Computed values

* film of cubic InSb(110) on rhombohedral KLuS₂(0001): r2SCAN+rVV10 work of separation W_sep 0.21 J m⁻², minimum distance across the interface d_min 3.53 angstrom, interface dipole (ID) 2.21 eV
* Im-3m W(100) on Fm-3m TbN(100): r2SCAN+rVV10 (remark: this method failed a lab check: work of separation) work of separation W_sep 2.65 J m⁻²
* film of orthorhombic InI(111) on zircon-type HfSiO₄(101): r2SCAN+rVV10 work of separation W_sep 0.98 J m⁻², minimum distance across the interface d_min 2.33 angstrom, interface dipole (ID) 0.93 eV
* P-6m2 InSe(0001) on P63/mmc InGaO3(0001): r2SCAN+rVV10 work of separation W_sep 0.25 J m⁻², minimum distance across the interface d_min 3.19 angstrom, interface dipole (ID) -0.32 eV
* film of tetragonal CuGaSe₂(101) on cubic GeTe(110): r2SCAN+rVV10 work of separation W_sep 0.57 J m⁻², minimum distance across the interface d_min 2.40 angstrom, interface dipole (ID) -0.02 eV
* Mo(110) on top of HfN(001) (rock salt type): r2SCAN+rVV10 work of separation W_sep 3.69 J m⁻², work of adhesion (lesser of the work of separation and twice the metal surface energy) 3.69 J m⁻², contact angle 85 degrees, equilibrium interfacial distance d0 2.32 angstrom
* film of tetragonal ZrS(001) on hexagonal TaB₂(101̄2): r2SCAN+rVV10 work of separation W_sep 1.84 J m⁻², minimum distance across the interface d_min 2.41 angstrom, contact potential -0.73 eV
* film of hexagonal Ta₂GaC(0001) on rhombohedral Ni₃S₂(101̄1): r2SCAN+rVV10 work of separation W_sep 3.53 J m⁻², minimum distance across the interface d_min 2.39 angstrom, contact potential 0.41 eV
* CuZn(110) on top of ZrO₂(1̄11) (baddeleyite structure): r2SCAN+rVV10 (remark: this method failed a lab check: a work of adhesion's change between two substrates) work of separation W_sep 0.82 J m⁻², work of adhesion (lesser of the work of separation and twice the metal surface energy) 0.82 J m⁻², contact angle 120 degrees
* W(110) on top of NbC(110) (rock salt type): r2SCAN+rVV10 work of separation W_sep 5.22 J m⁻², work of adhesion (lesser of the work of separation and twice the metal surface energy) 5.22 J m⁻², contact angle 71 degrees, equilibrium interfacial distance d0 1.88 angstrom
* film of tetragonal TaTe₄(110) on hexagonal YB₂(112̄0): r2SCAN+rVV10 work of separation W_sep 1.40 J m⁻², minimum distance across the interface d_min 2.28 angstrom, contact potential 0.85 eV
* film of hexagonal WC(112̄0) on C15 YNi₂(111): r2SCAN+rVV10 work of separation W_sep 3.98 J m⁻², minimum distance across the interface d_min 2.21 angstrom, contact potential 1.63 eV